When the NdRh2Si2 (0 0 1) surface [I4/mmm, No. 139] is calculated with RPBE, the adsorption energy of atomic hydrogen at the GGA-RPBE level is -0.17 eV, the CO adsorption energy (RPBE) is -1.364 eV and the ΔE_H* − ΔE_CO* from RPBE is 1.20 eV.